Computed values

Formula	Space group	Method	Calculated band gap [eV]
potassium tantalum rhenium antimonide (KTa$_{4}$Re$_{2}$Sb$_{4}$)	P4/mmm	r2SCAN+rVV10	0.00
Rb$_{8}$AuMo$_{8}$Sb$_{7}$O$_{48}$	C2	HSE06	2.88
strontium nickelate (SrNiO$_{3}$)	P6$_{3}$22	r2SCAN+U	1.85
magnesium tin sulfide (MgSnS$_{2}$)	R-3m	HSE06+D3	0.73